Mg2NbAg3 (P4/mmm), on the lattice of Mg2NbPd3 | r2SCAN meta-GGA | room-temperature resistivity 9 μΩ·cm
ScIrAg6 (Fm-3m), on the lattice of ScIrRh6 | r2SCAN meta-GGA | room-temperature resistivity 34 μΩ·cm